First-principles data

| Crystal | Space group | Case | Theory | Remark | Result |
|---|---|---|---|---|---|
| AgCLu2 | R-3m | - | r2SCAN | - | average volume per atom 19.2 Å3/atom |
| CuGeTi2 | P4/mmm | keeping the Ti2CuSn lattice | HSE12s | - | lowest optical phonon frequency at Γ (imaginary shown as negative) 105.5 cm^-1 |
| Al2PAs | P21/m | - | PET-OMAD-S (machine-learned potential) | without LO-TO splitting | ω_max(Γ) 409 cm^-1 |
| As2BGa2Sb | Imm2 | - | PBEsol | - | lowest optical phonon frequency at Γ (imaginary shown as negative) 75.82 cm^-1 |